Compound; Space group; Method; Remark; Enthalpy of mixing ΔH_mix from the P3m1 end members HgZn₂SSe₂ and HgZn₂STe₂ [meV atom⁻¹]
Hg2 S2 Se3 Te1 Zn4; #8; optPBE-vdW; doubtful: it includes the strain energy of another functional's geometry; 0.855
Hg1 S1 Se1 Te1 Zn2; #8; HSE; doubtful: it includes the strain energy of another functional's geometry; 5.623